Computed values

Ga3In5P4As4 (#8); evGW@r²SCAN; calculated widest gap near the Fermi level 1.098 eV; calculated gap between filled and empty levels 1.098 eV
AlZnAgSe3 (#1); GGA-PBEsol; shear modulus (Hill average) 21.39 GPa; Young's modulus (Hill average) 57.56 GPa; Poisson's ratio (Hill average) 0.345; longitudinal speed of sound in a polycrystal 4.197 km/s; transverse speed of sound in a polycrystal 2.039 km/s; elastic Debye temperature 238.1 K